DFT results

crystal; system; theory; remark; result
beta-Ga2O3 (010) (clean surface); "surface Ga atom (bonded to 6 O; 1.5 Å below the surface's top heavy atom; one of 4 alike)"; PBEsol ΔSCF on r²SCAN+rVV10 geometries; "its lab check passed, but had no case like this; the surface is metastable, as it has a lower form"; Ga 2p3/2 chemical shift referenced to the substrate's own Ga 2p3/2 line -0.01 eV
a-InGaZnO4 functionalized with OH at 6.9 groups/nm²; "surface Ga atom (bonded to 5 O; 4.4 Å below the adsorbate-free surface's top heavy atom) beside the adsorbed product of the step O-AlMeCl* + H2O → O-AlCl(OH)* + CH4 (earlier: AlMe2Cl monomer binds at O-H and loses Me as CH4), adsorbate coverage of 0.86 per nm²"; HSE06 ΔSCF on r²SCAN+rVV10 geometries; "its lab check passed, but had no case like this; one small patch, and a learned potential made the glass; the surface is metastable, as it has a lower form; the product may have lower forms"; Ga 2p3/2 chemical shift referenced to the substrate's own Ga 2p3/2 line 0.29 eV
bare (10-10) face of GaN; "surface Ga atom (bonded to 3 N, and to N of the adsorbate; 0.1 Å below the adsorbate-free surface's top heavy atom) beside reacted SiMe3(NMe2) (split into C4H12NSi (on Ga and N) and CH3 (on Ga)), adsorbate coverage of 1.01 per nm²"; PBEsol ΔSCF on r²SCAN+rVV10 geometries; "its lab check passed, but had no case like this; other products may be lower"; Ga 2p3/2 chemical shift referenced to the substrate's own Ga 2p3/2 line 0.16 eV
α-cristobalite SiO2(101) surface with 4.9 single silanol groups per nm²; "Ga atom (in C6H19GaHfN3O2; bonded to 2 O, and to 2 O of the surface) of the adsorbed product of the step Ga-O-H* + Hf(NMe2)4 → Ga-O-Hf(NMe2)3* + HNMe2 (earlier: GaMe3 binds at O-H and loses Me as CH4, then H2O replaces the grafted group's Me with OH, releasing CH4 (twice)), adsorbate coverage of 0.61 per nm²"; HSE06 ΔSCF on r²SCAN+rVV10 geometries; "not checked against measurements; the product may have lower forms"; XPS shift ΔEB of Ga 2p3/2 relative to Ga with 3 C neighbours in trimethylgallium vapour 0.69 eV